r²SCAN predicts that tetragonal LiAgSr2As2 (P-4m2) has an energy of mixing from LiSrAs and AgSrAs in the P4/nmm structure of -15.59 meV/atom.
r²SCAN predicts that tetragonal Li3AgSr4As4 (I-42m) has an energy of mixing from LiSrAs and AgSrAs in the P4/nmm structure of -6.428 meV/atom.